GGA-PBEsol gives ordered Ge₀.₈Sn₀.₂S₀.₈Te₀.₂ in #160 an enthalpy of formation of -0.2 eV/atom.

BEEF-vdW gives LaMnGe in #129 a cell volume per atom of 22 Å³ per atom.

GFN1-xTB (tight binding) gives In8As7Sb in P-4m2 (+3.6% biaxial strain in the (001) plane, other dimensions held) a strain energy Es of 22.89 meV/atom and a mean in-plane stress (negative in compression) of 3.260 GPa.

GGA-PBEsol predicts that Y₂MnZn₄Ga₃ in #115 has a transverse elastic wave velocity in the polycrystal of 2.563 km s⁻¹ and a θD from the mean sound velocity of 328.1 K.

SevenNet-l3i5 (machine-learned potential) predicts that Ru₆CoRh in #200 has an enthalpy of formation of 0.2 eV/atom.

SevenNet-l3i5 (machine-learned potential) gives Sr₄NbSb₃O₁₄ in #8 ((001) biaxial strain, ε = -2%) a strain energy Es of 9.390 meV/atom and a mean in-plane stress (negative in compression) of -5.306 GPa.

r²SCAN gives Mg₃PtAu₂ in #123 an elastic stiffness constant C33 of 128.3 GPa, an elastic stiffness constant C44 of 66.07 GPa and a Poisson's ratio from the Hill-averaged bulk and shear moduli of 0.337.

HSE06 predicts that CsCrSb2S7 in C2 (spins 120° spiral) has a net magnetic moment μ of 0.0 μ_B/atom.

r²SCAN+rVV10 predicts that ordered AsGaS₁.₅Te₁.₅ in #160 ((0001) biaxial strain, ε = -0.5%) has a cell volume per atom of 23 Å³ per atom.

MS-B86bl predicts that Hf₂TiSe₄Te₂ in #8 has an average DOS within approximately ±0.2 eV of the Fermi level of 0.216 states/eV per atom.

LDA gives ScPb₂TaO₆ in #87 (remark: doubtful: it includes the strain energy of another functional's geometry) an enthalpy of formation of -2.7 eV/atom.

HSEsol predicts that SrCo2Ga2 in Fddd has a calculated bandgap energy of 0.3 eV.

rVV10 predicts that C₂H₇N₃O₂ in #2 (at 4 gigapascals) has a wavenumber of the lowest-lying optical phonon at the Brillouin zone centre (negative if imaginary) of 88.23 cm^-1.

PET-OMat-S (machine-learned potential) predicts that Pd₇Pb in #225 has a longitudinal acoustic velocity (polycrystalline average) of 3.921 km s⁻¹, a transverse elastic wave velocity in the polycrystal of 1.656 km s⁻¹ and a θD from the mean sound velocity of 219.8 K.

MACE-MPA-0 (machine-learned potential) gives CuGa₃As₂Se₂ in #115 an enthalpy of formation of -0.4 eV/atom.

rSCAN predicts that YCoZn₄ in #216 (at 2.5 gigapascals) has a cell volume per atom of 15 Å³ per atom.